Computed values

With r²SCAN+U, we obtain for Y4Cr2NbSbO14 (P222_1, No. 17) a r²SCAN+U fraction of the positive part of CTE(300 K) compensated by modes with γ_i < 0 of 0.00 % and an average linear thermal expansivity at T = 300 K from a full QHA calculation with r2SCAN+U of 8.5 ×10⁻⁶ K⁻¹.